DFT results

PBEsol run on tetragonal Li₂AgAsS₄ [I-42m] (remark: without LO-TO splitting) finished: highest phonon wavenumber at q = 0 (without LO–TO splitting) = 403 1/cm